formula & space group & observed & method & computed E$_g$ [eV] \\
\hline
Rb2LuInBr6 & P21/c & - & r2SCAN+rVV10 & 3.39 \\
triclinic Ca$_2$Fe$_2$VO$_8$ & P1, No. 1 & - & r²SCAN & 1.11 \\
monoclinic CuCrO(AsO$_4$) & C2/c, No. 15 & - & r²SCAN & 0.93 \\
tetragonal K$_2$ZrWN$_4$ & I$\bar{4}$, No. 82 & - & HSE06 & 3.51 \\
SrNi4P2 & P42/mnm & - & r²SCAN & 0.00 \\
BaPa2O6 & P4/mmm & - & HSE06 & 4.92 \\
B2 silver chloride & - & AgCl (Fm-3m): band gap = 3.2 eV (indirect) & HSE06 & 2.01 \\
trigonal WRe$_2$C & P3m1, No. 156 & - & r²SCAN & 0.00 \\
tetragonal EuNi$_4$B$_4$ & P4$_2$/n, No. 86 & - & PBE & 0.00 \\
LiSAF (LiSAF) & - & optical gap = 10.4 eV (optical absorption edge) & r2SCAN+rVV10 & 8.32 \\
SnRuTe & Pmn21 & - & HSE06 & 0.76 \\
cubic NaPF$_6$ (sodium hexafluorophosphate) & Fm$\bar{3}$m, No. 225 & - & HSE06 & 9.80 \\